{"compound": "a-SiO₂ with a low mass density", "system": "one HCl molecule", "method": "transition-state theory on PBE0-D3(BJ) on r2SCAN+rVV10 geometries", "remark": "not checked against measurements; the glass is a bond-switching model; uncertain by an order of magnitude or more; a real film may be far more permeable; in some cells the top is approximate, as no saddle converged", "log10 of the permeation coefficient in mol/(m·s·Pa) (low-pressure limit, 200 °C, median of 5 cells)": -14.9, "log10 of the permeation coefficient in mol/(m·s·Pa) (low-pressure limit, 400 °C, median of 5 cells)": -14.9, "log10 of the permeation coefficient in mol/(m·s·Pa) (low-pressure limit, 900 °C, median of 5 cells)": -14.8}